Computed values

DFT (PBEsol) predicts that Na2Hg2GeSn (P-6m2) has a 589 nm reflectivity of 62.92 %, a RI at 589 nm of 3.538, a k at 589 nm of 4.192, a RI at 193 nm of 0.576 and a k at 193 nm of 1.634.

DFT-LDA gives intermetallic Ti₄CoCu₃ (I4mm, No. 107) (ε_biax = +1.6% in the (001) plane) a computed energy gap of 0.00 eV.

DFT (r2SCAN) gives the yttrium scandium indium nitride YSc₂In₂N₅ (R3m, No. 160) (uniaxial [0001] strain of +1%) a volume per atom of 12.7 Å³/atom.

PET-MAD-S 1.6 (machine-learned potential) gives AlAgFBr₃ (P1, No. 1) a K_0 of 7 GPa.

PET-MAD-S 1.6 (machine-learned potential) predicts that the yttrium ruthenium silicide YRu₃Si₂ (P6/mmm, No. 191) (ε_biax = +1% in the (10-10) plane) has a volume per atom of 16.0 Å³/atom.

In experiments on Bi2Te3 (R-3m), the refractive index is 9.2. PBEsol0 gives the bismuth telluride Bi₂Te₃ (P2₁/m, No. 11) a strong-absorption edge at α = 10 × 10⁴ cm⁻¹ of 2.162 eV, a 589 nm reflectivity of 50.10 %, a RI at 589 nm of 5.839, a k at 589 nm of 0.185, a RI at 193 nm of 0.762 and a k at 193 nm of 1.438.

In experiments on CdSeO4 (phase not stated), the formation enthalpy is -633 kJ/mol (single crystal, 298 K). r²SCAN+rVV10 predicts that CdSeO₄ (Cmcm, No. 63) has an E_form of -1.03 eV atom⁻¹.

optPBE-vdW gives C₁₂H₄F₄I₂O₂ (P-1, No. 2) (remark: doubtful: the cell isn't fully relaxed) an E_form of -0.43 eV atom⁻¹.

DFT (r2SCAN) predicts that Ti3Co2Cu2Al (Pmm2) (remark: doubtful: it includes the strain energy of another functional's geometry) has an E_form of -0.16 eV atom⁻¹.

GLLB-SC gives Mg₂Pb₂SSe₃ (P3m1, No. 156) (cell parameters taken from Pb₂Cd₂SSe₃) a directionally averaged hole effective mass (harmonic mean) of 0.710 mₑ.

PET-MAD-S 1.6 (machine-learned potential) gives Rb₂SeCl₆ (Fm-3m, No. 225) a Voigt–Reuss–Hill shear modulus of 8.20 GPa, a Young's modulus (Voigt–Reuss–Hill average) of 20.71 GPa, a second-order elastic constant C11 of 22.09 GPa, a second-order elastic constant C12 of 10.80 GPa, a second-order elastic constant C44 of 10.53 GPa and a Hill-averaged Poisson ratio of 0.263.

PET-OMat-S (machine-learned potential) predicts that LaBiTe (P4/nmm) has an E_form of -1.22 eV atom⁻¹.

PBEsol+DMFT gives C₂CuN₂Se₂ (C2/m, No. 12) a largest long-lived d-shell local moment in the paramagnetic state of 0.050 Bohr magnetons, a max. instantaneous d moment of 0.419 Bohr magnetons and a m*/m_band of 1.018.

DFT (r2SCAN) predicts that In3BN4 (P-6m2) has a mass per unit volume of 6.327 g/cm3, a mean nearest-neighbour distance of 1.949 Å, an a of 3.675 Å, a c of 9.228 Å and a mean first-shell distance ⟨R⟩ for the In site of 2.191 Å.

rVV10 gives C6H8N2O2 (P21/c) (+2.4% biaxial strain in the (001) plane, other dimensions held) (remark: doubtful: the cell may not be fully relaxed) a CBM effective mass of 2.46 mₑ.

GFN1-xTB (tight binding) gives InGa4AlP6 (Pmm2) (+3% uniaxial strain along [001], other dimensions held) an energy difference ΔE with respect to the unstrained lattice of 6.548 meV per atom and a uniaxial stress (tension positive) of 3.038 GPa.